Calculated properties

At the r2SCAN+rVV10 level, a H atom occupying an O lattice site in VO$_2$(R) (site fraction 1/16) shows a substitution energy of 3.35 eV.
At the MACE-MPA-0 (machine-learned potential) level, a neutral Au-on-Sn antisite (site 3 of 4) in Au7CuSn8 (P-3m1) (48-atom cell, from the pure elements) shows a defect formation energy of 0.58 eV.
At the PET-OMat-S (machine-learned potential) level, a (10$\bar{1}$1)-oriented surface of Ta$_2$Mo$_5$ (R$\bar{3}$m) (3.8 Å thick layer) shows a surface energy of 2.87 J/m².
At the r2SCAN+rVV10 level, neutral antisite Ni on the Si sublattice in Hf$_2$NiSi$_2$ (P4/mbm) (30-atom supercell, referenced to the pure elements) (remark: doubtful: it includes the strain energy of another functional's geometry) shows a defect formation energy of 0.79 eV.